ZrS (space group P63mc) by MS0 => formation energy -1.2 eV per atom
V2CrC2 (space group #36) by WC => D(E) averaged from about 0.2 eV below to about 0.2 eV above E_F 0.660 states/eV per atom